Simulation summary

| crystal | system | theory | remark | result |
|---|---|---|---|---|
| isolated neutral Lu–Ta diatomic system | lowest electronic state found, spin-unrestricted | scalar-relativistic PBE0 | unlike r2SCAN's | N_α − N_β at R = 0.45 Å 2; N_α − N_β at R = 1.4 Å 2; N_α − N_β at R = 1.5 Å 2; N_α − N_β at R = 1.6 Å 2; N_α − N_β at R = 1.8 Å 2; N_α − N_β at R = 2.2 Å 6 |
| isolated neutral Ta–Hg diatomic system | lowest electronic state found, spin-unrestricted | scalar-relativistic r²SCAN | - | N_α − N_β at R = 2.8 Å 3 |
| an isolated pair of neutral Os and Ir atoms | lowest electronic state found, spin-unrestricted | scalar-relativistic r²SCAN | - | N_α − N_β at R = 1 Å 5; N_α − N_β at R = 1.1 Å 3; N_α − N_β at R = 1.2 Å 3; N_α − N_β at R = 1.3 Å 1; N_α − N_β at R = 1.4 Å 1; N_α − N_β at R = 1.5 Å 1 |
| an isolated pair of neutral Re and Ir atoms | lowest electronic state found, spin-unrestricted | scalar-relativistic Hartree-Fock | unlike r2SCAN's | N_α − N_β at R = 0.5 Å 0.00; N_α − N_β at R = 0.9 Å 6; N_α − N_β at R = 1 Å 6; N_α − N_β at R = 1.1 Å 6; N_α − N_β at R = 1.2 Å 6; N_α − N_β at R = 1.3 Å 4 |